At the r2SCAN+SOC level, tetragonal K2HgSnTe4 (No. 121) shows a valence spin splitting of 20 meV, a conduction spin splitting of 6 meV and a conduction spin splitting coefficient α of 0.26 eV Å. At the r2SCAN+U level, monoclinic SrBiMn2O6 (No. 8) shows a plasma frequency of 3.12 eV, a rms Fermi velocity of 6.27 ×10⁵ m/s, a resistivity times mean free path of 32.2 ×10⁻¹⁶ Ω m², a lowest plasma frequency of 2.93 eV, a highest plasma frequency of 3.38 eV and a resistivity times mean free path along best axis of 30.6 ×10⁻¹⁶ Ω m². At the r²SCAN level, orthorhombic Sc3Ni2Ga7 (No. 65) shows an electrons per atom (filled shells, Ga 4p) of 2.3 and a band centre from the Fermi level (filled shells, Ga 4p) of -3.30 eV. According to r²SCAN, tetragonal La2ScSn (No. 123) has an absorption of a small sphere in water (400 to 700 nm) of 18 μm²/μm³ and an absorption of a small sphere in water (700 to 1350 nm) of 5.7 μm²/μm³. At the r²SCAN level, monoclinic Sr2Ir2Al (No. 15) shows a mean Bader basin volume (Sr) of 19.0 Å³, a mean Bader basin volume (Ir) of 33.3 Å³ and a mean Bader basin volume (Al) of 10.7 Å³. At the r²SCAN level, monoclinic Sr3Pd2Sn3 (No. 12) shows a states at Fermi level with spin-orbit coupling of 0.52 per eV per atom. At the r²SCAN level, tetragonal Sr2CaMg2 (No. 127) shows a permittivity at 633 nm (ε1) of -9.5 and a permittivity at 633 nm (ε2) of 3.3. At the r2SCAN+U level, BaMn2F6 (P-31m) shows an elastic constant (C11) of 87.4 GPa, an elastic constant (C12) of 54.5 GPa, an elastic constant (C13) of 47.5 GPa, an elastic constant (C33) of 66.3 GPa, an elastic constant (C44) of 28.8 GPa and an elastic constant (C15) of 9.9 GPa. At the r2SCAN+SOC level, rhombohedral Cs2B12Br12 (No. 148) shows a valence spin splitting of 0.00 meV, a valence spin splitting coefficient α of 0.00 eV Å, a conduction spin splitting of 0.00 meV and a conduction spin splitting coefficient α of 0.00 eV Å. According to r2SCAN+U, orthorhombic NaV6O11 (No. 36) has a field gradient Vzz (Na) of -0.47 ×10²¹ V/m², a field gradient's asymmetry (Na) of 0.25, a quadrupole coupling size (Na) of 1.17 MHz and a highest NQR line (Na) of 0.593 MHz. According to r²SCAN, trigonal GdDyCu2O4 (No. 164) (remark: 4f levels left out) has an energy above hull of 25 meV/atom, a density of 6.78 g/cm³ and a net moment without the 4f moments of Dy of 0.00 μB per formula unit. At the r²SCAN level, tetragonal LaPd2SnAs (No. 129) shows an electrons per atom (filled shells, La 5d) of 2.0, a band centre from the Fermi level (filled shells, La 5d) of -2.46 eV, an electrons per atom (filled shells, La 4f) of 0.2, a band centre from the Fermi level (filled shells, La 4f) of -1.82 eV, an electrons per atom (filled shells, Pd 4d) of 9.3 and a band centre from the Fermi level (filled shells, Pd 4d) of -3.38 eV.